First-principles data

| formula | system | functional | remark | result |
|---|---|---|---|---|
| 5-layer stack of BN in Ab Ca Ab Ba Ab stacking | sites lettered from the bottom, anions in capitals | LDA | not checked against measurements | electrostatic potential offset of layer 2 relative to layer 1 (averaged over each layer's atoms, layers labelled from the bottom) -126.9 mV; electrostatic potential offset of layer 3 relative to layer 2 (averaged over each layer's atoms, layers labelled from the bottom) 140.7 mV; electrostatic potential offset of layer 4 relative to layer 3 (averaged over each layer's atoms, layers labelled from the bottom) 4.3 mV; electrostatic potential offset of layer 5 relative to layer 4 (averaged over each layer's atoms, layers labelled from the bottom) -16.8 mV |
| a 5-layer stack of WSe2 in AbA BcB AbA BaB AbA stacking | sites lettered from the bottom, anions in capitals | rev-vdW-DF2 with spin-orbit coupling | not checked against measurements | electrostatic potential offset of layer 2 relative to layer 1 (averaged over each layer's atoms, layers labelled from the bottom) -40.3 mV; electrostatic potential offset of layer 3 relative to layer 2 (averaged over each layer's atoms, layers labelled from the bottom) 49.6 mV; electrostatic potential offset of layer 4 relative to layer 3 (averaged over each layer's atoms, layers labelled from the bottom) 0.4 mV; electrostatic potential offset of layer 5 relative to layer 4 (averaged over each layer's atoms, layers labelled from the bottom) -9.3 mV |
| WS2 multilayer consisting of 3 layers in AbA-CaC-AcA registry | sites lettered from the bottom, anions in capitals | rev-vdW-DF2 | not checked against measurements | electrostatic potential offset of layer 2 relative to layer 1 (averaged over each layer's atoms, layers labelled from the bottom) 68.2 mV; electrostatic potential offset of layer 3 relative to layer 2 (averaged over each layer's atoms, layers labelled from the bottom) -8.2 mV |
| 5-layer stack of MoS2 in AbA BcB CaC AcA BaB stacking | sites lettered from the bottom, anions in capitals | rev-vdW-DF2 | not checked against measurements | electrostatic potential offset of layer 2 relative to layer 1 (averaged over each layer's atoms, layers labelled from the bottom) -52.8 mV; electrostatic potential offset of layer 3 relative to layer 2 (averaged over each layer's atoms, layers labelled from the bottom) -63.1 mV; electrostatic potential offset of layer 4 relative to layer 3 (averaged over each layer's atoms, layers labelled from the bottom) -0.1 mV; electrostatic potential offset of layer 5 relative to layer 4 (averaged over each layer's atoms, layers labelled from the bottom) 53.0 mV |